Computed values

According to BLYP, Pb4SSe2Te (space group P4/mmm) has a theoretical band gap of 0.53 eV.

According to r²SCAN, Co3PtSr2 (space group R-3m) has a theoretical band gap of 0.00 eV.

At the evGW@r2SCAN level, AlB2InP4 (space group Pmm2) shows a theoretical smallest direct gap of 1.395 eV.

At the LAK level, SeSn3SrTe3 (space group Amm2) shows an electron effective mass of 0.12 m_e.

According to r2SCAN50, K2MgNa2P4Zn3 (space group Fmm2) has a theoretical band gap of 3.76 eV.

At the MS0 level, BaH3In3Sn3Sr2 (space group R3) (remark: doubtful: it includes the strain energy of another functional's geometry) shows a formation energy of -0.49 eV/atom.

At the OFR2 level, CdIr2Sn2 (space group P-3m1) shows a theoretical band gap of 0.00 eV.

At the GGA-PBEsol level, Ga4NAs2Sb (space group I-4) (remark: without LO-TO splitting) shows a highest zone-center phonon of 506 cm-1.

According to revTPSS, TiV3Mo2C3 (space group P3m1) (remark: doubtful: it includes the strain energy of another functional's geometry) has a formation energy of -0.47 eV/atom.

According to r2SCAN+D3(BJ), CdO4Rb2Zr (space group I-4) has a static dielectric constant of 9.4.

According to GGA-PBEsol, In5AlP4As2 (space group P3m1) has a volume of 25.4 Å³/atom.

At the LDA level, As2Ba2Sr (space group P-3m1) (remark: doubtful: the gap is so narrow that the bands may be inverted) shows an electron effective mass of 0.35 m_e.

According to HSE, AsPd2SbSr2 (space group C2/m) has a formation energy of -1.08 eV/atom.

According to MACE-MPA-0 (machine-learned potential), Ba2Cl2O2Zn (space group C2/m) has a bulk modulus of 33 GPa.

At the r2SCAN+SOC level, AgPdZr4 (space group I422) shows a density of states within about 0.2 eV of the Fermi level of 0.986 states/eV per atom.

According to GGA-PBEsol, Ca2Pt5AuAl4 (space group Cmmm) has a formation energy of -0.95 eV/atom.

At the PET-OMat-S (machine-learned potential) level, SiSn (space group Pnnm) shows a formation energy of 0.12 eV/atom.

According to GGA-PBEsol, chalcopyrite MgP2Si (space group I-42d) (+1% [100] uniaxial strain) has a lowest optical phonon at the zone centre (negative if imaginary) of 115.1 cm⁻¹, a mean lattice thermal conductivity at 300 K of 17.33 W/(m K), a lattice thermal conductivity across the c axis at 300 K of 18.13 W/(m K), a lattice thermal conductivity along the c axis at 300 K of 15.72 W/(m K) and a mean lattice thermal conductivity at 300 K with a single isotope of each element of 17.66 W/(m K).

According to PET-MAD-S 1.6+D3(BJ) (machine-learned potential), BrCl2I3Sc2 (space group P1) has a shear modulus (Hill average) of 6.72 GPa, a Young's modulus (Hill average) of 16.97 GPa, a highest zone-centre vibration of the computed cell of 314.0 cm⁻¹, an energy of mixing from ScClI2 and ScClBr2 in the C2/m structure of 2.947 meV/atom and a Poisson's ratio (Hill average) of 0.264.

At the GGA-PBEsol level, IrMn7 (space group I4/mmm) (remark: doubtful; without LO-TO splitting) shows a highest zone-center phonon of 307 cm-1.

At the PBEsol+D3(BJ) level, AlAsInP (space group R3m) (biaxially strained by +3% in the (0001) plane, cell otherwise fixed) shows an energy relative to the unstrained cell of 22.30 meV/atom and a mean in-plane stress, positive in tension of 4.765 GPa.

According to PET-OMAD-S (machine-learned potential), Sc2Se (space group I4/mmm) (on the lattice of Sc2Te) (remark: without LO-TO splitting) has a highest zone-center phonon of 273 cm-1.

At the HSE level, BiK2Na (space group F-43m) (at the lattice parameters of K2NaSb) shows a theoretical band gap of 0.77 eV.

According to GGA-PBEsol, AsKTe2 (space group R3m) has an elastic constant C13 of 20.34 GPa, an elastic constant C33 of 56.12 GPa, an elastic constant C44 of 18.03 GPa, a Poisson's ratio (Hill average) of 0.267, a longitudinal speed of sound in a polycrystal of 3.416 km/s and a transverse speed of sound in a polycrystal of 1.926 km/s.